First-principles data

Formula	Symmetry	System	Method	net spin magnetization summed over all O sites [electrons]	net spin magnetization summed over all Pd sites [electrons]	net spin magnetization summed over all Ti sites [electrons]
rutile titanium dioxide	P4$_2$/mnm	$\mathrm{Pd_{Ti}}$, charge -1, spin 1/2, about D2h symmetry	DD-PBE0 on HSE06 geometries	0.21	0.58	0.21